DFT results

Q: What does r2SCAN+D3(BJ) give for W2NbS5Te [P3m1]?
A: The D_calc is 7.099 g/cm³, the mean NN distance is 2.464 angstrom, the a-axis length is 3.281 angstrom, the lattice parameter c is 18.78 angstrom and the average Nb-site bond length (6 nearest neighbors) is 2.459 angstrom.

Task: estimate the MACE-MPA-0 (machine-learned potential) result for ZnSiPSb [Cc].
Answer: lowest zone-center optical phonon frequency (negative if imaginary) 67.87 1/cm

Task: estimate the r2SCAN+D3(BJ) result for CdPbAs2 [Ama2].
Answer: density of states N(E) averaged over approximately EF ± 0.4 eV 0.164 states/eV per atom

Task: estimate the vdW-DF-C09 result for LuGaO3 [Pm-3m].
Answer: harmonic mean of the directional hole effective masses 0.768 m0, Hill-averaged shear modulus GH 106.5 GPa, Young's modulus E in the Hill approximation 271.0 GPa, elastic stiffness constant C11 361.0 GPa and elastic stiffness constant C12 116.0 GPa